Calculated properties

Calculations on the gas-phase protolysis Sb(N(CH3)2)3 + CH3OH → Sb(N(CH3)2)2(CH3O) + HN(CH3)2 with ωB97M-V//ωB97X-D3(BJ) yield an Eckart transmission coefficient for the highest-energy transition state at 100 °C of 1.7, an Eckart transmission coefficient for the highest-energy transition state at 200 °C of 1.4, an Eckart transmission coefficient for the highest-energy transition state at 300 °C of 1.3 and an Eckart transmission coefficient for the highest-energy transition state at 400 °C of 1.2.
Calculations on Ti-doped 3C-SiC (F-43m) with 6.25% of the C sites substituted (3.0×10²¹ cm⁻³) (periodic doping, neutral charge state, lattice vectors held at pristine r2SCAN values, 3m symmetry at the dopant, SOC off) with TASK on r2SCAN geometries (remark: not checked against measurements; the valence band edge is ill-defined) yield a doping-induced shift of the lowest sublevel of the split valence band edge of -0.536 eV, a weight of the lowest split VBM level in the spectral function of 38 %, a shift of the second-lowest VBM sublevel (doped − undoped) of -0.483 eV, a spectral weight carried by the second-lowest component of the split valence band maximum of 22 %, a doping-induced energy shift of the 3rd-lowest sublevel of the split valence band edge of 1.178 eV and a spectral weight of the third-lowest level into which the valence band edge splits of 23 %.
Calculations on the aqueous cleavage of the Si-Si bond of SiF3-SiH2CH3 (a cluster model of carbon-doped silicon) by HF (3 added explicit waters, c(etchant) = 1 mol/L, along the associative path) with PBE0-D3(BJ)/SMD//B3LYP-D4 (remark: this method missed its lab check) yield a Gibbs energy of activation at 25 °C taken as the largest increase from the reactants or any preceding minimum of 122.9 kJ/mol and a log10(k_Eyring/s⁻¹) per bond at 25 °C with 1 mol/L etchant of -8.7.
Calculations on the band of the O-H stretch of OH bonded to Hf and Si (one mode per cell) at the reacting site after the step Hf-O-H* + GaMe3 → Hf-O-GaMe2* + CH4 (earlier: HfCl4 binds at O-H and loses Cl as HCl, then H2O replaces the grafted group's Cl with OH, releasing HCl (three times)) on alpha-cristobalite SiO2 (101) surface carrying 4.9 × 10¹⁴ single silanols/cm² (A_cell = 1.6 nm²) with rev-vdW-DF2 (remark: the product may have lower forms) yield a d_avg of the bonds involved in the stretching mode of 0.982 Å.
With r2SCAN on HSE06 geometries, we obtain for the Sc_Hf-W_Hf associate in monoclinic hafnium(IV) oxide (charge -1, spin 1, about C1 symmetry, nucleus: Hf with 7 O at 2.04 to 2.24 Å, 3.41 Å from the atom with the most spin) (remark: hardly checked against measurements for such a metal; the isotropic part lacks core polarization) a ¹⁷⁷Hf Fermi contact hyperfine interaction of 5.52 MHz and a dipolar ¹⁷⁷Hf hyperfine coupling constant T (A∥ = a_iso + 2T) of 0.18 MHz.
Calculations on the reaction SiH4 → SiH3* + H* (dissociative adsorption) on bare Al(111) (1.10 nm² cell) with rev-vdW-DF2//r2SCAN+rVV10 (remark: r2SCAN+rVV10 missed its lab check on barriers; a barrierless path may exist; a higher saddle may lie on the way) yield an energy barrier measured from the adsorbed state of 0.72 eV, a transition-state energy relative to the separated reactants of 0.52 eV, a reverse barrier of 0.41 eV and an energetic span δE, max(Ej − Ei) with state j after state i of 0.72 eV.
Calculations on an N vacancy with added F near the interface of h-BN on monolayer MoS2 (1.8 Å into the h-BN from interface 1) with r2SCAN+rVV10 (remark: one site in one model; includes a wider rearrangement of the stack; its depth differs with its charge; not checked against measurements) yield a binding energy relative to a free F atom, positive if bound, Fermi level at the conduction-band bottom of 1L MoS2 of 5.29 eV.
Calculations on the Si_N-Ti_Si associate in beta-trisilicon tetranitride (P6_3/m, no. 176) (charge +2, Cs symmetry, local vibrational mode: the highest of 2, mainly a stretch of N-Si) with DFT (r2SCAN) (remark: the ground state's spin is unsure; may lie within the host's longitudinal optical band) yield a fraction of the mode's kinetic energy on one N atom 1.67 Å from the defect Si atom of 0.65 and a mode kinetic energy fraction on the defect Si of 0.12.
Calculations on the band of the antisymmetric C-H stretch of CH3 bonded to Si (2 modes per cell) at the reacting site after the step SiMe3(NMe2) → SiMe3* + NMe2* on uncovered (110) face of tungsten (A_cell = 1.1 nm²) with r2SCAN+rVV10 (remark: the product may have lower forms) yield a d_avg of the bonds involved in the stretching mode of 1.093 Å and a longitudinal Cartesian force constant between the bonded atoms of 30.3 eV/Å².
Calculations on the gas-phase adduct of SiF(OH)3 with H2O preceding protonolysis to Si(OH)4 and HF (calculated as a singlet) with PW6B95-D3(BJ)//ωB97X-D3(BJ) (remark: not checked against measurements) yield an enthalpy minus the summed enthalpies of the isolated reactants, all at 298 K of -27.8 kJ/mol.
With HSEsol, we obtain for the Ag_Zn-V_Zn associate in wurtzite zinc monoxide (P6_3mc, no. 186) (lowest-energy structure taken separately for each charge) (remark: not checked against measurements) a minimum eigenvalue of the elastic dipole tensor P(q = -2), electron chemical potential at the VBM (positive for a defect that expands the host) of 1.5 eV, a second-largest principal value of the elastic dipole tensor Pij at q = -2 with the Fermi level at the valence band edge (positive sign for expansion) of 5.9 eV and a largest eigenvalue of the defect force-dipole tensor at charge -2, with the Fermi level at the valence band edge (positive when the defect expands the lattice) of 8.3 eV.
Calculations on the reaction CHCHCHCHCH* + O* → CHCHCCHCH* + OH* on Ir(100) with r2SCAN+rVV10//rev-vdW-DF2 (remark: not checked against measurements) yield a reaction energy with each species adsorbed separately of -1.07 eV.
With hybrid DFT (HSE06), we obtain for an adatom of Zr on free-standing monolayer 2H-MoTe2 (remark: the same atoms are lower as another defect; such sites, shapes and spins missed their lab check) an overall spin moment when the charge is +2 of 2 Bohr magnetons, a Zr–Te bond length to the nearest neighbor (q = +2) of 2.80 Å, an out-of-plane height of Zr above the monolayer's outer atomic plane in the +2 charge state of 1.79 Å, a Bader charge of the Zr atom in charge state +2 of 1.24 e, an overall spin moment when the charge is +1 of 3 Bohr magnetons and a Zr–Te bond length to the nearest neighbor (q = +1) of 2.75 Å.
With rev-vdW-DF2, we obtain for the band of the bend of OH bonded to Ga and In (the lower in wavenumber of 2 such; one mode per cell) at the reacting site after the step O-GaMe2* + H2O → O-GaMe(OH)* + CH4 (earlier: GaMe3 binds at O-H and loses Me as CH4) on amorphous InGaZnO4 surface carrying 6.9 × 10¹⁴ OH/cm² (A_cell = 1.2 nm²) (remark: not checked against measurements; one small patch, and a learned potential made the glass; the product may have lower forms) an IR intensity per cell from the dynamic dipole normal to the surface of 2.2 km/mol.
Calculations on an added Cl atom (bonded to 2 Ga at 2.55 to 2.62 Å and 1 In at 2.58 Å; 2.0 Å into the amorphous InGaZnO4 from the interface) at an O vacancy with added 2 Cl (charge 0; 0.4 Å into the amorphous InGaZnO4 from the interface) in a stack of amorphous Al2O3 on amorphous InGaZnO4 with HSE06 ΔSCF (remark: atoms' shifts narrowly missed their lab check; one small model of the interface; includes a wider rearrangement of the stack) yield a Cl 2p3/2 core-level binding energy referenced to the a-InGaZnO4 VBM (calibrated against one experimental line) of 195.95 eV.
Calculations on the NH3-assisted Si(NH2)(OH)2-NHSiH3 + H2O reaction (aqueous Si–N cleavage, silicon nitride cluster model) (associative alternative to the lowest reaction path identified, at 1 M etchant with 3 more explicit waters) with r2SCAN-D4/SMD//B3LYP-D4 (remark: this method missed its lab check; ωB97M-V's Si-N barriers are far below those from measured etch rates) yield a Gibbs energy of activation at 25 °C taken as the largest increase from the reactants or any preceding minimum of 41.1 kJ/mol.
With rev-vdW-DF2, we obtain for an ordered monolayer of the aminosilane C8H21NSi (O-H* + R-SiMe2(NMe2) → O-SiMe2R* + HNMe2, R = butyl) on hydroxylated α-Al2O3(1-102) (terminal OH: 4.1 per nm², bridging OH: 4.1 per nm²) (2.74 molecules/nm², 2 per cell) (remark: not checked against measurements) a ΔE_rxn per molecule (vs uncoated surface + gas, negative if favourable) of -1.07 eV and a reaction energy per unit area relative to the uncoated surface and gas-phase molecules (negative = favorable) of -2.9 eV/nm².
Calculations on gaseous MgEtCl (name: chloro(ethyl)magnesium) with G0W0@ωB97X-D3(BJ)//ωB97X-D3(BJ) (remark: not checked against measurements) yield a vertical ionization energy from occupied level 2 (counted from the HOMO, degenerate levels as one) of 11.3 eV, a vertical ionization energy from occupied level 3 (counted from the HOMO, degenerate levels as one) of 12.4 eV, a vertical ionization energy from occupied level 4 (counted from the HOMO, degenerate levels as one) of 12.5 eV, a vertical ionization energy from occupied level 5 (counted from the HOMO, degenerate levels as one) of 12.8 eV, a vertical ionization energy from occupied level 6 (counted from the HOMO, degenerate levels as one) of 14.5 eV and a vertical ionization energy from occupied level 7 (counted from the HOMO, degenerate levels as one) of 15.1 eV.
Calculations on Al on the Si site at the (111) twin boundary in MnP-type NiSi (with 2.63 solute atoms per square nanometre) with DFT (r2SCAN) (remark: the solute's site lies off the boundary plane) yield a min. Al-Ni interatomic distance, d_min of 2.37 Å, a min. Al-Si interatomic distance, d_min of 2.65 Å, a Bader-analysis charge state of the aluminum solute (negative = electrons gained) of 1.97 e and an expansion normal to the boundary relative to the clean boundary of 0.01 Å.
Calculations on a Zn atom (bonded to 4 O; 3.07 Å from the defect) at interstitial H (charge +1; as a hydroxyl; nearest metals Zn at 2.3 Å, Zn at 2.4 Å, Ga at 2.8 Å, Zn at 3.1 Å and Ga at 3.2 Å) in amorphous In-Ga-Zn-O (In:Ga:Zn = 1:1:2) with DFT (r2SCAN) (remark: such values missed their lab check; a learned potential made the glass) yield a zinc-67 quadrupolar coupling C_Q of 50.5 MHz and an asymmetry parameter η of the electric field gradient tensor of 0.43.
Calculations on Mo(C6H6)2(g) + 2 SiH4(g) → MoSi2(s) + C6H6(g) + 3 C2H2(g) + 4 H2(g) with optB88-vdW//rev-vdW-DF2 (remark: this method missed its lab check, putting depositions too far uphill) yield an electronic reaction energy ΔEr of 4.06 eV, a Gibbs reaction energy at 200 °C, all gases at 1 bar each of 0.29 eV, a Gibbs reaction energy at 300 °C, all gases at 1 bar each of -0.42 eV and a Gibbs reaction energy at 400 °C, all gases at 1 bar each of -1.14 eV.
Calculations on Mo on Ga's site in wurtzite GaN (P63mc) (charge +1, spin 1, about C3v symmetry, nucleus: Ga with 4 N at 1.94 to 1.98 Å, 3.27 Å from the atom with the most spin, mean of 3 alike) with PBEsol on HSE06 geometries yield a ⁶⁹Ga nuclear quadrupole coupling eQV_zz/h of 10.8 MHz and a ∫(ρ↑ − ρ↓) dV over the atom's Voronoi cell of 0.015 electrons.
Calculations on the dissociation of adsorbed N2H4 into adsorbed NH2NH and H on Rh(211) at an EtCp precoverage of 1.7 nm⁻² (lateral cell area: 1.78 nm²) with optB88-vdW//rev-vdW-DF2 (remark: the same calculation in rev-vdW-DF2 missed its lab check on clean surfaces' barriers) yield an activation energy from the adsorbed reactant of 0.71 eV and an Ea of the reverse step, with the products adsorbed apart as the reference of 1.07 eV.
Calculations on a shorted capacitor of polar (Pca21) HfO2 (001) between Ti-ended TiN(111) electrodes (8 cation planes thick, rock-salt TiN strained to fit the film, abrupt single-domain model, polarization counted from cubic fluorite, with 1/2 O added and 1/2 H added for each outermost cation at its top interface) with RPBE on r2SCAN+rVV10 geometries (remark: not checked against measurements) yield an interface-averaged electron Schottky barrier in the up-polarized state minus that in the down-polarized state of -0.06 eV and an areal energy difference ΔE/A (polarised up minus polarised down) of -0.29 J m⁻².